DFT results

With linear response in PBEsol, we obtain for Ca3Al2Si4 (#164) an electron-phonon coupling λ of 0.60.
Calculations on LiGe (P4/mmm) with linear response in PBEsol yield an electron-phonon coupling λ of 0.66.
Calculations on Ti3Si (#223) with linear response in PBEsol yield an electron-phonon coupling λ of 1.20.
Calculations on L11 PdAg (R-3m) with linear response in PBEsol yield an electron-phonon coupling λ of 0.13.
With linear response in PBEsol, we obtain for Ac3Ir (#164) an electron-phonon coupling λ of 0.61.
With linear response in PBEsol, we obtain for Rh3PtP2 (#115) an electron-phonon coupling λ of 0.11.
With linear response in PBEsol, we obtain for antifluorite Rh2P an electron-phonon coupling λ of 0.18.
With linear response in r2SCAN, we obtain for Rh2Be (I4/mmm) an electron-phonon coupling λ of 0.60.
With linear response in PBEsol, we obtain for PbThTe (P4/nmm) an electron-phonon coupling λ of 0.18.
Calculations on Ba2Bi2Sb (#44) with linear response in PBEsol yield an electron-phonon coupling λ of 1.08.
With linear response in PBEsol, we obtain for SrAu5 (P6/mmm) an electron-phonon coupling λ of 0.33.
Calculations on BaRh2Ge2 (I4/mmm) with linear response in PBEsol yield an electron-phonon coupling λ of 0.18.